DFT results

crystal	space group	theory	remark	result
tetragonal Ta2Ni (211) on fcc Cu (111), fit 4	-	r2SCAN+rVV10	-	work of separation per unit area 4.17 J/m^2; minimum atom–atom distance between film and substrate 2.38 angstrom; junction contact potential -0.691 eV
cubic TiN (100)/tetragonal ZnGa2Te4 (100) stack	-	r2SCAN+rVV10 with HSE06 band edges	this method failed a lab check: a barrier's change between two metals on one substrate	n-type barrier height 1.47 eV; p-type barrier height 0.0726 eV
hexagonal MnSb (10-10) on orthorhombic ZrGeTe4 (010)	-	r2SCAN+rVV10	this method failed a lab check: work of separation	work of separation per unit area 0.451 J/m^2
ScTi2N2	Immm	r²SCAN	-	theoretical energy band gap 0.0 eV
Al9Ga2La3	Immm	r²SCAN	-	formation enthalpy -0.4 eV per atom
trigonal ZrTe2 (0001) on monoclinic BiO2 (11-1)	-	r2SCAN+rVV10	this method failed a lab check: work of separation	work of separation per unit area 0.242 J/m^2
cubic AuZn (100) on cubic PbS (100)	-	r2SCAN+rVV10	-	minimum atom–atom distance between film and substrate 2.30 angstrom; interface dipole barrier 0.662 eV
R-3m Bi(01-12) on I-42d CdSiAs2(110)	-	r2SCAN+rVV10	-	minimum atom–atom distance between film and substrate 2.75 angstrom; interface dipole barrier -0.718 eV